Calculated properties

| Formula | Space group | System | Theory | Remark | Result |
|---|---|---|---|---|---|
| CsLi2BaBr5 | P4/mmm | S substituting for Br (6-fold site), 1 in 20 | HSE06 | - | net magnetic moment of the simulation cell (spin only) 1 μB; largest atomic spin magnetic moment 0.649 μB |
| zinc aluminate spinel | - | C_Zn, 1 in 8 | SevenNet-l3i5 (machine-learned potential) | - | substitutional energy 7.0 eV |
| CdCN2 | R-3m | Sn substituting for Cd, 1 in 8 | HISS | - | calculated largest eigenvalue gap in the neighborhood of the Fermi level 3.096 eV; calculated E_LUMO − E_HOMO 3.096 eV |
| LiScI4 | C2/m | sheet, 4 layers | PET-MAD-S 1.6+D3(BJ) (machine-learned potential) | - | cleavage energy 0.2 J/m² |
| trigonal PdIrCs₂O₆ | P3̄m1 | neutral Hᵢ, 30-atom cell | HSE06 | not the ground state | calculated E_LUMO − E_HOMO 1.201 eV; net magnetic moment of the simulation cell (spin only) 8 μB; largest atomic spin magnetic moment 1.352 μB |
| ZrPtGe | P63mc | (11-20) surface, 4.3 Å film | SevenNet-0 (machine-learned potential) | - | surface energy σ 1.5 J/m² |
| cubic Cu₄CoZr | F4̄3m | neutral Vac_Co, 24-atom cell | r2SCAN | - | density of states within about 0.4 eV of the Fermi energy 0.546 states/eV per atom; spin polarization near E_F -18.29 %; largest atomic spin magnetic moment 1.740 μB |
| tetragonal Pd₈Te | I4/mmm | (100)-oriented surface, 8.3 Å film | HISS | - | calculated energy band gap 0.0 eV |
| Y4Ru3In | P4/mmm | Ga substituting for In, 1 in 4 | r2SCAN | - | substitutional energy -0.3 eV |
| hexagonal Au₂Nb | P6/mmm | (101̄0)-oriented surface, 8.0 Å film | r2SCAN | - | workfunction 5.3 eV |
| monoclinic Al₅Cu₄Co | C2/m | (010)-oriented surface, 4.0 Å film | r2SCAN | - | magnetization M 0.1 μB/atom |
| orthorhombic TlNiO₃ (thallium nickelate) | Pnma | (001)-oriented surface, 10.4 Å film | HSE06 | - | largest atomic spin magnetic moment 1.074 μB |
| trigonal Pt₃TeSSe₄ | P3m1 | - | OFR2 | - | density of states within about 0.4 eV of the Fermi energy 0.253 states/eV per atom |
| cubic Ba₄LiB₃N₆ | Im3̄m | - | PBEsol | - | electron band mass 0.37 m0 |
| triclinic Hf₃Sb | P1 | - | HSE06 | - | density of states within about 0.4 eV of the Fermi energy 0.464 states/eV per atom |
| monoclinic CsAsH₂ | Cm | - | HSE06 | - | calculated energy band gap 2.6 eV |
| GaAlSeS | P3m1 | sheet, 1 layer | HSE06+D3 | - | calculated energy band gap 2.9 eV |
| InAlPSb | P3m1 | - | PBEsol | - | density of states within about 0.4 eV of the Fermi energy 0.130 states/eV per atom |
| cubic perovskite NbBaO₃ | - | W_Nb, 1 in 7 | r2SCAN | - | cell length a 4.091 Å; ⟨d_NN⟩ (dopant site, 6-fold coordination) 2.022 Å; per-atom volume change ΔV/V_0 -0.638 % |
| orthorhombic Al₂Au₂U | Cmme | Lu_U, 1 in 6 | PBEsol | not the ground state | density of states within about 0.4 eV of the Fermi energy 1.462 states/eV per atom; spin polarization near E_F 63.85 %; net magnetic moment of the simulation cell (spin only) 12.09 μB; largest atomic spin magnetic moment 2.220 μB |
| Pd6InBi2 | P-62m | - | PBEsol | - | bulk modulus K 138 GPa |
| tetragonal GaPdNb | I4mm | (110)-oriented surface, 12.3 Å film | PBEsol | - | density of states within about 0.2 eV of the Fermi energy 0.575 states/eV per atom |
| tetragonal PtIrTiMg | I4̄m2 | - | PBEsol | - | bulk modulus K 197 GPa |
| monoclinic Zn₂Mg₂S₃Te | Cm | (010)-oriented surface, 10.0 Å film | r2SCAN-L | - | calculated energy band gap 2.7 eV |